formula	space group	functional	result
La$_4$GeAs$_2$Se	P2/m, #10	r2SCAN+rVV10	lanthanum 5d occupation number per atom 1.9; lanthanum 4f occupation number per atom 0.2; centroid of the occupied La 4f PDOS (E$_F$ = 0) -1.54 eV; germanium 4s occupation number per atom 1.4; centroid of the occupied Ge 4s PDOS (E$_F$ = 0) -7.18 eV; germanium 4p occupation number per atom 3.1
C$_{12}$H$_{19}$N$_3$O$_3$	P2$_1$, #4	r2SCAN+rVV10	carbon 2p occupation number per atom 2.7; occupied C 2p band center relative to the valence band maximum -4.56 eV; hydrogen 1s occupation number per atom 0.6; occupied H 1s band center relative to the valence band maximum -5.61 eV; oxygen 2p occupation number per atom 4.7; occupied O 2p band center relative to the valence band maximum -2.78 eV
Na$_2$N$_2$O$_3$·H$_2$O	Pbcm, #57	r²SCAN	nitrogen 2p occupation number per atom 2.5; occupied N 2p band center relative to the valence band maximum -5.97 eV; hydrogen 1s occupation number per atom 0.4; occupied H 1s band center relative to the valence band maximum -8.25 eV; oxygen 2p occupation number per atom 4.8; occupied O 2p band center relative to the valence band maximum -4.26 eV
Au2InAl	R-3m	r²SCAN	aluminum 3p occupation number per atom 2.1; centroid of the occupied Al 3p PDOS (E$_F$ = 0) -4.31 eV
WMo$_2$Te$_4$Se$_2$	P3m1, #156	r2SCAN+rVV10	tellurium 5p occupation number per atom 4.1; occupied Te 5p band center relative to the valence band maximum -3.22 eV; selenium 4p occupation number per atom 4.2; occupied Se 4p band center relative to the valence band maximum -3.79 eV
Ca$_6$Sn$_2$NS	Fm$\bar{3}$m, #225	r2SCAN+rVV10	sulfur 3p occupation number per atom 5.4; centroid of the occupied S 3p PDOS (E$_F$ = 0) -3.82 eV
Ca$_2$LaAg$_4$	Immm, #71	r²SCAN	lanthanum 5d occupation number per atom 2.2; centroid of the occupied La 5d PDOS (E$_F$ = 0) -2.07 eV; lanthanum 4f occupation number per atom 0.1; centroid of the occupied La 4f PDOS (E$_F$ = 0) -1.76 eV; silver 4d occupation number per atom 9.8; centroid of the occupied Ag 4d PDOS (E$_F$ = 0) -5.13 eV
TiAs2Te6	C2/m	r2SCAN+rVV10	titanium 3d occupation number per atom 2.8; centroid of the occupied Ti 3d PDOS (E$_F$ = 0) -1.85 eV; arsenic 4s occupation number per atom 1.9; centroid of the occupied As 4s PDOS (E$_F$ = 0) -10.70 eV; arsenic 4p occupation number per atom 3.1; centroid of the occupied As 4p PDOS (E$_F$ = 0) -4.17 eV
Ni5GaTe2	I4/mmm	r2SCAN+rVV10	nickel 3d occupation number per atom 8.9; centroid of the occupied Ni 3d PDOS (E$_F$ = 0) -2.05 eV; gallium 4s occupation number per atom 1.3; centroid of the occupied Ga 4s PDOS (E$_F$ = 0) -7.73 eV; gallium 4p occupation number per atom 2.6; centroid of the occupied Ga 4p PDOS (E$_F$ = 0) -4.27 eV
RbKMnI$_4$	P2$_1$/m, #11	r2SCAN+U+rVV10	iodine 5p occupation number per atom 5.6; occupied I 5p band center relative to the valence band maximum -1.27 eV
ScFe$_4$Al$_8$	I4/mmm, #139	r²SCAN	scandium 3d occupation number per atom 2.0; centroid of the occupied Sc 3d PDOS (E$_F$ = 0) -1.94 eV; iron 3d occupation number per atom 6.9; centroid of the occupied Fe 3d PDOS (E$_F$ = 0) -2.30 eV; aluminum 3p occupation number per atom 2.3; centroid of the occupied Al 3p PDOS (E$_F$ = 0) -3.89 eV
LaCo$_2$Ge$_2$	P4/nmm, #129	r²SCAN	lanthanum 5d occupation number per atom 2.3; centroid of the occupied La 5d PDOS (E$_F$ = 0) -2.80 eV; lanthanum 4f occupation number per atom 0.2; centroid of the occupied La 4f PDOS (E$_F$ = 0) -1.64 eV; cobalt 3d occupation number per atom 7.9; centroid of the occupied Co 3d PDOS (E$_F$ = 0) -1.71 eV
Tl$_2$SnSeS	P2$_1$/m, #11	r2SCAN+rVV10	selenium 4p occupation number per atom 4.5; occupied Se 4p band center relative to the valence band maximum -2.96 eV; sulfur 3p occupation number per atom 4.6; occupied S 3p band center relative to the valence band maximum -3.16 eV
NiZnGe	F-43m	r²SCAN	germanium 4p occupation number per atom 3.3; centroid of the occupied Ge 4p PDOS (E$_F$ = 0) -3.53 eV
Cs$_4$CdSb$_2$	R$\bar{3}$m, #166	r2SCAN+rVV10	antimony 5p occupation number per atom 4.6; occupied Sb 5p band center relative to the valence band maximum -0.69 eV
ErNiGe3	Cmmm	r²SCAN	germanium 4p occupation number per atom 2.8; centroid of the occupied Ge 4p PDOS (E$_F$ = 0) -3.87 eV